First-principles data

## W_2 on α-cristobalite SiO2(101) with 4.9 Cl/nm², lowest-energy structure found, unreacted with the surface
r2SCAN+rVV10 results
remark: this method missed its lab check; rests on an intact structure that is metastable against reacting with the surface
binding energy per atom against isolated adatoms (positive if bound): 1.89 eV
energy to detach one atom as an isolated adatom: 3.78 eV
energy per atom relative to the bulk metal: 6.13 eV
binding energy per atom against free atoms (positive if bound): 2.23 eV

## hexagonal pentatitanium trisilicide (#193), Cu impurity, chemical potentials bounded by the elemental phases or spontaneous vacancy formation, competing compounds not considered
RPBE on r2SCAN geometries results
remark: the same calculation in r2SCAN missed its lab check
equilibrium activation energy of diffusion by Ti vacancies, from its most stable site (Ti-rich): 6.43 eV
equilibrium activation energy of diffusion by Ti vacancies, from its most stable site (Si-rich): 3.67 eV

## hydroxylated MgO(111), with 13.1 bridging OH per nm², band of the bend of OH bonded to three Mg (6 modes per cell) at the reacting site after the step O-H* + MoO2Cl2 → O-MoO2Cl* + HCl, 0.9 nm² cell
rev-vdW-DF2 results
remark: such values missed their lab check in r2SCAN+rVV10; the product may have lower forms; less sure, as it couples to atoms that were held
harmonic wavenumber (intensity-weighted mean): 688 cm-1

## diamond cubic silicon (#227), B-C pair (B(Si)–C(i)), charge 0, spin 1/2, about C2v symmetry, nucleus: Si with 4 Si at 2.34 to 2.36 Å, 6.57 Å from the atom with the most spin, mean of 4 alike
PBEsol on HSE06 geometries results
remark: rough, as it's sensitive to the k-mesh; the isotropic part lacks core polarization
isotropic ²⁹Si hyperfine coupling a: -5.94 MHz
axial ²⁹Si hyperfine coupling b (A∥ = a + 2b): -0.35 MHz

## Si(CH3)2(OH) on W(110)
rev-vdW-DF2 results
shortest bond from adsorbate Si to surface W: 2.56 Å
shortest bond from adsorbate O to surface W: 2.22 Å
longest C-Si bond length within the adsorbate: 1.91 Å
Si-O bond length within the adsorbate: 1.78 Å

## HfZrO4 (P21), Mg on Hf's site, an ordered alloy
HSE results
remark: the carriers may be the host's own; a charge may not be stable
highest stable charge: 2 e

## first transition state in the aqueous oxidation of the Si-H bond of Si(SiH3)(NH2)(OH)-H (a cluster model of silicon with nitrogen) by HO2⁻, 3 further explicit waters, etchant at 1 mol/L, multistep oxidation; at this point: Si-O forms
B3LYP-D4/C-PCM results
Si-H distance (bond to the leaving group): 1.508 Å
magnitude of the imaginary frequency: 76 cm-1
Si-O distance (forming bond): 2.336 Å
angle between the forming bond and the bond to the leaving group: 177 degrees

## gaseous MoI4
ωB97M(2)//PBE0-D3(BJ) results
energy of the broken-symmetry singlet relative to the triplet: 27.2 kJ/mol

## clean RuAl(110) slab, N atom (in C11H22HfN3; bonded to 2 C and Hf, and to Ru of the surface) of reacted HfCp(NMe2)3 (split into C11H22HfN3 (on Al and Ru) and H (on Ru)), adsorbate coverage of 1.00 per nm²
r2SCAN+rVV10 results
remark: other products may be lower
bond length N-C: 1.47 Å
bond length N-Hf: 2.18 Å
bond length N-Ru (to the surface): 2.21 Å
height above the adsorbate-free surface's top heavy atom: 2.5 Å

## the reaction SiH3OC(CH3)(CHC(CH3)(O))* → SiH2OC(CH3)(CHC(CH3)(O))* + H* on Ni(111)
r2SCAN+rVV10//rev-vdW-DF2 results
remark: the same calculation in rev-vdW-DF2 missed its lab check; it probably has a faster way to split; no saddle was found on the path; further bonds break past the saddle
energy of the proposed path's top relative to the gas-phase reactant: -0.98 eV

## pair of neutral Ca and Pb atoms in vacuum, zero of energy at infinitely separated atoms, lowest electronic state obtained
scalar-relativistic Hartree-Fock results
remark: not checked against measurements
interaction energy (0.3 Å apart): 9361.7 eV
interaction energy (0.35 Å apart): 6306.9 eV
interaction energy (0.4 Å apart): 4357.2 eV
interaction energy (0.45 Å apart): 3092.1 eV
interaction energy (0.5 Å apart): 2261.7 eV
interaction energy (0.6 Å apart): 1290.8 eV

## (210)-oriented cubic scandium trialuminide surface (#221), outer planes as cut: Al2/AlSc/Al2/AlSc at depths of 0.0/0.9/1.8/2.7 Å
optB88-vdW//rev-vdW-DF2 results
remark: not checked against measurements
work function: 4.66 eV

## Mo(NH2)I adsorbed on Mo/N-terminated β-Mo2N(001)
RPBE//rev-vdW-DF2 results
remark: the same calculation in rev-vdW-DF2 missed its lab check; the program warned about an electronic state
formation energy (against Mo(s), HI(g), NH3(g) and H2(g)): -1.26 eV

## interstitial F in amorphous In-Ga-Zn oxide (In:Ga:Zn = 3:1:2), at a site where it rests at charge -1 as a fluoride ion, with F bonded to Zn at 1.94 Å, In at 2.18 Å, Fermi level at the conduction band minimum, against ½F2
HSE06 (relaxed in HSE06) results
remark: a learned potential made the glass; not checked against measurements; one site in one model
formation energy (charge -1): -2.89 eV

## a-In–Ga–Zn–O with cation ratio In:Ga:Zn = 2:1:3, O atom (bonded to 1 Ga and 3 Zn at 1.86 to 2.14 Å), quenched, defect-free, sample ID 1
r2SCAN with semicore states results
remark: such values missed their lab check; a learned potential made the glass
quadrupole coupling C_Q of ¹⁷O: -3.37 MHz

## the gas-phase ion-pair formation e⁻ + Au(N2) → Au⁻ + N2⁺ + e⁻
ωB97M-V//ωB97X-D3(BJ) results
remark: not checked against measurements; unsure, as CCSD(T) disagrees
thermochemical threshold energy at 0 K: 14.11 eV